Simulation summary

Calculations on a NiTaB(001) slab [Cmcm] (9.1 Å thick film) with DFT-r2SCAN yield a surface energy of 3.27 J/m2.
With DFT-HSE06, we obtain for a Zn2NiFe(110) slab [P4/mmm] (7.4 Å thick film) (remark: doubtful: it includes the strain energy of another functional's geometry) a surface energy of 1.58 J/m2.
With rev-vdW-DF2, we obtain for a MoHfGe(100) slab [Pnma] (10.4 Å thick film) (remark: doubtful: it includes the strain energy of another functional's geometry) a surface energy of 2.89 J/m2.
With SevenNet-l3i5 (machine-learned potential), we obtain for a Pb2RuNaO6(001) slab [P2_1/c] (4.0 Å thick film) a surface energy of 0.48 J/m2.
Calculations on a Ru2MgGe2(100) slab [I4/mmm] (6.3 Å thick film) with DFT-HSE06 (remark: doubtful: it includes the strain energy of another functional's geometry) yield a surface energy of 1.86 J/m2.
Calculations on a Si3C(11-20) slab [P-6m2] (6.8 Å thick film) with DFT-HSE06 (remark: doubtful: it includes the strain energy of another functional's geometry) yield a surface energy of 0.45 J/m2.
Calculations on an Al2AgTi(100) slab [I-4m2] (7.8 Å thick film) with DFT-r2SCAN yield a surface energy of 1.70 J/m2.
With DFT-HSE06, we obtain for the (010) surface of IrB [Pnma] (5.7 Å film) (remark: doubtful: it includes the strain energy of another functional's geometry) a surface energy of 2.36 J/m2.
Calculations on a Ca4Sr3(001) slab [I4/mmm] (15.1 Å thick film) with PET-MAD-S 1.6 (machine-learned potential) yield a surface energy of 0.38 J/m2.
Calculations on an InCuAg4(11-20) slab [P3m1] (4.4 Å thick film) with AM05 (remark: doubtful: it includes the strain energy of another functional's geometry) yield a surface energy of 1.10 J/m2.
With PET-MAD-S 1.6 (machine-learned potential), we obtain for a HfSrP2(11-20) slab [R3m] (5.7 Å thick film) a surface energy of 1.18 J/m2.
Calculations on the (101) surface of In2AsSb [P4/nmm] (8.5 Å film) with DFT-HSE06 (remark: doubtful: it includes the strain energy of another functional's geometry) yield a surface energy of 0.35 J/m2.